Calculated properties

r2SCAN run on Re at an Ta site in a-TaC, sample mean, one value per site (remark: not checked against measurements; a learned potential made the glass; sites were chosen for an easy hop of the host's atom) finished: binding energy to a neighbouring Ta vacancy (positive if they attract) = -0.26 eV
RPBE on r²SCAN geometries run on Zn at an Ta site in a-Ta75Si25, sample mean, one value per site (remark: not checked against measurements; a learned potential made the glass; sites were chosen for an easy hop of the host's atom) finished: binding energy to a neighbouring Ta vacancy (positive if they attract) = 0.18 eV